| crystal | space group | method | net moment [μB/atom] |
|---|---|---|---|
| intermetallic Fe7Sn | I4/mmm | HSE03 | 2.41 |